We ran r2SCAN on HSE06 geometries on Mg on In's site next to a vacancy of In in bixbyite In2O3 [Ia-3] (charge -1, spin 1/2, on the In site with 6 O at a mean 2.18 Å and the In site with 6 O at a mean 2.19 Å, about C1 symmetry, nucleus: O with 1 Mg at 2.15 Å and 3 In at 2.17 to 2.20 Å, 2.78 Å from the atom with the most spin) and found that its quadrupole coupling eQVzz/h of ¹⁷O is 1.84 MHz and its net spin on the atom (in its Voronoi cell) is 0.021 electrons.
When a C atom (bonded to H, N and C; one of 2 alike) of intact adsorbed pyridine on bare Al(111) (coverage 0.91 per nm²) is calculated with r2SCAN on r2SCAN+rVV10 geometries, the Bader charge of C (ground state) is 0.48 e, the Bader charge of C (with the core hole, counting its charge) is -0.78 e and the adsorbate's gain of Bader electrons with the core hole (which overstates the charge transfer) is 1.02.
We ran harmonic transition-state theory on optB88-vdW//rev-vdW-DF2 on the Langmuir–Hinshelwood step NH3* + Br* → NH2* + HBr* on the (110) surface of Mo precovered with 6.2 Br per nm² (in-plane cell area 1.12 nm²) (remark: the same calculation in rev-vdW-DF2 missed its lab check on clean surfaces' barriers; the barrier may be too high, as the path starts above the reactants' lowest state) and found that its log10 of the forward rate constant in s⁻¹ (200 °C, per site at unit coverages) is -8.8, its log10 of the forward rate constant in s⁻¹ (300 °C, per site at unit coverages) is -5.0, its log10 of the forward rate constant in s⁻¹ (400 °C, per site at unit coverages) is -2.3 and its log10 of the backward rate constant in s⁻¹ (300 °C, per site at unit coverages) is 8.1.
When one Ar atom in non-crystalline SiCN hydrogenated to 21 at.% H (cell formula Si46N32C26H28) (transition state at the bottleneck of one simulation cell, in a ring of 11 Si, 5 C and 6 N atoms, centered 1.69 Å from the nearest atom of the unperturbed glass, shortest contact Ar–H 2.24 Å) is calculated with r2SCAN+rVV10 (remark: the glass is a bond-switching model), the harmonic wavenumber of the guest with the glass held still (highest mode) is 230 cm-1 and the harmonic wavenumber of the guest with the glass held still (2nd highest mode) is 70 cm-1.
When the (Sn_Hf–V_O) defect complex in m-HfO2 (charge 0, on the O site with 3 Hf at 2.04 to 2.14 Å, atom: Hf with 6 O at 2.02 to 2.16 Å, 2.2 Å from the defect) is calculated with DFT-r2SCAN, the Bader charge of Hf (ground state) is 2.58 e and the change in the Bader charge of Hf (from the perfect crystal) is -0.07 e.
When adsorbed CH3CH2CHC on Al/Ir-terminated IrAl(110) is calculated with rev-vdW-DF2 (remark: this method missed its lab check), the formation energy (against CH4(g) and H2(g)) is 3.24 eV.
We ran DFT-r2SCAN on a Ga atom (neighbours O at 1.84, 1.86, 1.86, 1.94 and 2.10 Å; nearest metal Ga at 2.87 Å; 4.7 Å from the defect) at an O vacancy holding one H (charge 0; as H on metal; the missing O was bonded to 3 Ga; nearest metals Ga at 1.4 Å, Ga at 1.8 Å, Ga at 2.6 Å, Ga at 3.4 Å and Ga at 3.5 Å) in amorphous Ga2O3 (remark: not checked against measurements; a learned potential made the glass; this method's Ga and In couplings were 30 to 70% too small in two measured radicals; the isotropic part lacks core polarization; this form is never the stable one in HSE06) and found that its isotropic ⁶⁹Ga hyperfine coupling is 63.4 MHz, its principal ⁶⁹Ga hyperfine value (smallest in size) is 60.5 MHz, its principal ⁶⁹Ga hyperfine value (middle in size) is 60.6 MHz and its principal ⁶⁹Ga hyperfine value (largest in size) is 69.0 MHz.
We ran r2SCAN ΔSCF on HSE06 geometries on a Ge atom (bonded to 3 Si at 2.35 to 2.38 Å and 1 Ge at 2.42 Å; 3.8 Å from the defect's centre; 4.7 Å into the Si0.75Ge0.25 from the interface) at a Si vacancy (charge 0; 4.8 Å into the Si0.75Ge0.25 from the interface) in a stack of SiO2/Si0.75Ge0.25(001) system with the in-plane lattice parameter fixed to that of Si (remark: atoms' shifts narrowly missed their lab check; one small model of the interface; the alloy is an ordered stand-in) and found that its core-level Ge 2p binding-energy shift (relative to the same atom without the defect) is -0.17 eV.